cubic NiAsP in P213, cubic
functional: r2SCAN, from the optical spectrum
plasma energy of the free electrons: 1.65 eV

monoclinic Bi2ThO5 in C2/m, monoclinic
functional: r²SCAN
energy of formation: -2.32 eV/atom